Formula  Symmetry  Case  Method  Calculated bandgap [eV]
NbMoIr₂Co₄  Pm  superlattice period 1 + 1  MS2  0.00
TiRhNi₄  F4̄3m  -  HISS  0.00